Computed values

compound & space group & case & functional & remark & result \\
\hline
Cs2ZnPo2 & C2/c, No. 15 & Ba atom occupying a Cs lattice site, substituted fraction x = 1/12 & r2SCANh & - & theoretical maximum gap around the Fermi energy 1.701 eV; theoretical HOMO-LUMO gap 0.000 eV \\
Y3IrO & Cmcm & (100) surface, 5.5 Å film & PBEsol & - & electron work function 3.17 eV \\
HfAgGe2 (hafnium silver germanide) & P4/nmm, No. 129 & - & r2SCAN & - & DOS within ~0.4 eV of EF 0.366 states/eV per atom \\
Y-Zr compound YZr11 & P6/mmm, No. 191 & neutral Zr monovacancy (next to 12 Zr), 36-atom supercell, Zr-rich conditions & HSE06 & doubtful: it includes the strain energy of another functional's geometry & defect formation energy 1.18 eV \\